| Formula | Case | Theory | Remark | Result |
|---|---|---|---|---|
| (2×1) Si(100) with one chlorine atom chemisorbed on each atom of the surface dimers | etch step (*Si)2(*SiCl)SiCl + HF(g) → (*Si)2(*SiCl)SiF + HCl(g) (HF replacing Cl), 1.18 nm² cell | HSE06-D3(BJ)//r2SCAN+rVV10 with a ωB97M-V cluster correction | not checked against measurements | energy of adsorption before reaction (negative = favourable) -0.12 eV; overall reaction energy (isolated reactants to isolated products) -0.11 eV; reaction energy from separated reactants to adsorbed products -0.29 eV; desorption energy of the gas-phase product 0.17 eV |
| α-cristobalite SiO2(101) with 4.9 single silanols per nm² | reaction O-H* + PO(OMe)3 → O-PO(OMe)2* + MeOH (first ligand exchange), 1.63 nm² cell | rev-vdW-DF2//r2SCAN+rVV10 | not checked against measurements | ΔE$_{ads}$ before reaction (negative if bound) -1.07 eV; reaction energy ΔE, separated reactants → separated products -0.55 eV; overall reaction energy at the best site found, separated reactants to separated products -0.63 eV; reaction energy from separated reactants to adsorbed products, before desorption -0.92 eV; desorption energy of the gaseous product 0.37 eV |